| Formula | System | Functional | Remark | Formation energy at the most stable site (charge +1) [eV] | Formation energy at the most stable site (charge -1, counting only the hydride at -1) [eV] |
|---|---|---|---|---|---|
| low-density a-InGaZnO4 (4.75 g/cm³) with interstitial H | Δμ = 0 relative to ½H2, E_F = CBM, sample 1 with 168 atoms | DD-PBE0 | a learned potential made the glass; not checked against measurements | -0.15 | -0.40 |
| hydrogen interstitial (H_i) in a-In-Ga-Zn-O with In:Ga:Zn = 1:3:6 | Δμ = 0 relative to ½H2, E_F = CBM, sample 4 with 154 atoms | HSE06 hybrid DFT | a learned potential made the glass; not checked against measurements | -0.74 | -0.35 |